CoCp2 adsorbed on W(110), with half a layer of O in threefold hollows (2×1), not dissociated, surface concentration 0.88E14 cm-2 by r2SCAN+rVV10 in VASP (remark: not checked against measurements) => adsorption energy (negative if bound) -1.36 eV
Ni(CH2CHCH2)2 adsorbed on Si-terminated NiSi2(111) precovered with 15.6 Ni per nm², 1.15 nm² cell by r2SCAN+rVV10//rev-vdW-DF2 (remark: the same calculation in rev-vdW-DF2 missed its lab check on clean surfaces; an adsorbed state may be short-lived) => adsorption energy (negative if bound) -2.79 eV
CF₄ on pristine hexagonal wurtzite ZnO(101̄0), not dissociated, surface concentration 0.75E14 cm-2 by rev-vdW-DF2//r2SCAN+rVV10 (remark: not checked against measurements) => adsorption energy (negative if bound) -0.20 eV
Al(CH3)I2 adsorbed on Al/Cu-terminated η2-CuAl(001) (axes b < c < a) by RPBE//rev-vdW-DF2 (remark: the same calculation in rev-vdW-DF2 missed its lab check) => adsorption energy (negative if bound) -1.29 eV, formation energy (against Al(s), CH4(g), HI(g) and H2(g)) -2.52 eV
SiHMe3 adsorbed on hydroxylated bixbyite Y2O3(111), with 3.1 bridging OH per nm², not dissociated, surface concentration 0.52E14 cm-2 by r2SCAN+rVV10 (remark: not checked against measurements; at best metastable, as a reacted form is lower in r2SCAN+rVV10) => adsorption energy (negative if bound) -0.65 eV
HCHO adsorbed on the Ir(111) surface precovered with 7.8 × 10^14 CO/cm², simulation cell of 1.03 nm² in the surface plane by optB88-vdW//rev-vdW-DF2 (remark: the same calculation in rev-vdW-DF2 missed its lab check on clean surfaces; the layer rearranges into a higher form than its reference, and a lower one may exist) => adsorption energy (negative if bound) -0.67 eV
AlF₃ on Al-terminated ZrAl₃(110) with the ZrAl₃-type (D0₂₃) structure by RPBE//rev-vdW-DF2 (remark: the same calculation in rev-vdW-DF2 missed its lab check) => adsorption energy (negative if bound) -1.73 eV, formation energy (against Al(s), HF(g) and H2(g)) -5.24 eV
HNMe2 adsorbed on hydroxylated α-Al2O3(1-102), with 4.1 terminal OH and 4.1 bridging OH per nm², not dissociated, surface concentration 0.82E14 cm-2 by ωB97M-V//r2SCAN+rVV10 (remark: not checked against measurements) => adsorption energy (negative if bound) -1.70 eV
MoO₂Cl₂* on Al-precovered Mo(110), 14.3 Al nm⁻², simulation cell of 1.12 nm² in the surface plane by optB88-vdW//rev-vdW-DF2 (remark: the same calculation in rev-vdW-DF2 missed its lab check on clean surfaces; it may split as it lands) => adsorption energy (negative if bound) -3.78 eV, change in adsorption energy from the clean surface (positive if weaker) 1.16 eV
Al(CH₃)₂Cl on Al/Ni-terminated NiAl(110) at an EtCp precoverage of 3.0 per nm², simulation cell of 1.64 nm² in the surface plane by RPBE//rev-vdW-DF2 (remark: the same calculation in rev-vdW-DF2 missed its lab check on clean surfaces; it may split as it lands) => adsorption energy (negative if bound) 0.30 eV
Al(CH₃)₂Cl adsorbed on the Al/Sc-terminated (111) surface of Al₃Sc precovered with Al at 16.4 nm⁻², simulation cell of 1.16 nm² in the surface plane by rev-vdW-DF2 (remark: this method missed its lab check on clean surfaces; the surface itself rearranges; an adsorbed state may be short-lived) => adsorption energy (negative if bound) -1.41 eV
atomic I adsorbed on Al-terminated θ-CuAl2(001) precovered with 6.8 I per nm², 1.46 nm² cell by RPBE//rev-vdW-DF2 (remark: the same calculation in rev-vdW-DF2 missed its lab check on clean surfaces; the surface itself rearranges) => adsorption energy (negative if bound) -0.62 eV, change in adsorption energy from the clean surface (positive if weaker) 1.76 eV
CF₃ adsorbate on a bare m-ZrO₂(1̄11) slab, not dissociated, surface concentration 0.75E14 cm-2 by rev-vdW-DF2//r2SCAN+rVV10 (remark: not checked against measurements; at best metastable, as a reacted form is lower in r2SCAN+rVV10) => adsorption energy (negative if bound) -1.43 eV
CO₂* on O-precovered Rh(211), 7.5 O nm⁻², simulation cell of 1.07 nm² in the surface plane by RPBE//rev-vdW-DF2 (remark: the same calculation in rev-vdW-DF2 missed its lab check on clean surfaces) => adsorption energy (negative if bound) 0.06 eV
SiF₃I/HfSi(210) (Si termination, lattice parameters b < c < a) by optB88-vdW//rev-vdW-DF2 (remark: the same calculation in rev-vdW-DF2 missed its lab check) => adsorption energy (negative if bound) -0.77 eV, formation energy (against HF(g), SiH4(g), HI(g) and H2(g)) -5.37 eV
HI/Ru(0001) with 1.9 EtCp nm⁻² preadsorbed, simulation cell of 1.59 nm² in the surface plane by optB88-vdW//rev-vdW-DF2 (remark: the same calculation in rev-vdW-DF2 missed its lab check on clean surfaces) => adsorption energy (negative if bound) -0.68 eV